Formula & Symmetry & Case & Method & Remark & Result \\
\hline
C38-type MnAlGe & - & As$_{Al}$, 1 in 8 & LDA+SOC & - & density of states N(E) averaged over approximately E$_{F}$ ± 0.4 eV 0.712 states/eV per atom; net magnetic moment of the simulation cell (spin only) 15.3 μB; maximum local spin moment 1.944 μB \\
(010) orthorhombic Y$_{3}$Si surface & Pnma, no. 62 & 9.0 Å film & HSE12s & - & work function 3.07 eV \\
HgZnTe2 & Pmn21 & (100) surface, 8.9 Å film & r2SCAN & - & ionisation energy 5.30 eV \\
Y8Sb3PTe4 & R-3m & neutral Y vacancy (next to 3 Sb and 3 Te), 32-atom cell & r2SCAN+SOC & - & density of states N(E) averaged over approximately E$_{F}$ ± 0.4 eV 0.332 states/eV per atom \\
MgHg2Zn5S8 & P3m1 & - & r2SCAN+D3(BJ)-ATM & - & calculated widest band gap in the vicinity of the Fermi level 1.106 eV; calculated electronic gap between occupied and empty levels 1.106 eV \\
Zr5Te6 & P-3m1 & I substituting for Te (site 1 of 3), 1 in 18 & LDA & - & density of states N(E) averaged over approximately E$_{F}$ ± 0.4 eV 0.652 states/eV per atom \\
monoclinic CdGa$_{4}$P$_{4}$S & Cm, no. 8 & Ti$_{Ga}$ (site 2 of 4), 1 in 12 & PBE0 & doubtful & calculated widest band gap in the vicinity of the Fermi level 1.942 eV; calculated electronic gap between occupied and empty levels 1.942 eV \\
rhombohedral InB$_{4}$N$_{4}$P & R3m, no. 160 & - & r2SCAN+SOC & - & density of states N(E) averaged over approximately E$_{F}$ ± 0.4 eV 0.124 states/eV per atom \\
(100) orthorhombic ordered AlAs$_{0.2}$Sb$_{0.8}$ surface & Imm2, no. 44 & 8.6 Å film & PBEsol & - & surface energy γ 0.64 J/m^2 \\
(11$\bar{2}$0) hexagonal Ni$_{2}$Sn surface & P6$_{3}$/mmc, no. 194 & 8.5 Å film & PBEsol & - & density of states N(E) averaged over approximately E$_{F}$ ± 0.2 eV 0.740 states/eV per atom \\
monoclinic Y$_{2}$Hf$_{2}$N$_{3}$ & C2/m, no. 12 & - & PBEsol & - & density of states N(E) averaged over approximately E$_{F}$ ± 0.2 eV 0.333 states/eV per atom; Voigt–Reuss–Hill shear modulus 113.0 GPa; VRH-averaged elastic modulus E 276.6 GPa; polycrystalline Poisson's ratio ν (Hill average) 0.224; polycrystalline longitudinal elastic wave velocity v$_{l}$ 5.862 km s⁻¹; transverse sound velocity v$_{t}$ of the polycrystalline aggregate 3.496 km s⁻¹ \\
rhombohedral SrPdF$_{6}$ & R$\bar{3}$, no. 148 & neutral Pd$_{i}$, 32-atom cell, from the pure elements & TM & doubtful: it includes the strain energy of another functional's geometry & formation energy 1.33 eV \\
F3 Li2 Rb1 (100) surface & I4/mmm, #139 & 5.8 Å thick film & HISS & - & ionisation energy 9.09 eV \\
C15 GdNi$_{2}$ & - & La$_{Gd}$, 1 in 8 & HSE06 & - & density of states N(E) averaged over approximately E$_{F}$ ± 0.4 eV 0.439 states/eV per atom; spin polarisation near the Fermi level 38.74 %; net magnetic moment of the simulation cell (spin only) 48.74 μB; maximum local spin moment 7.418 μB \\
FeAl & Pm-3m & Ir substituting for Fe, 1 in 16 & vdW-DF-C09 & doubtful: it includes the strain energy of another functional's geometry & substitution energy -0.73 eV \\
hexagonal Ba$_{2}$SrCl$_{6}$ & P$\bar{6}$2m, no. 189 & I$_{Cl}$ (12-fold site), 1 in 36 & AM05 & doubtful: it includes the strain energy of another functional's geometry & substitution energy 1.67 eV \\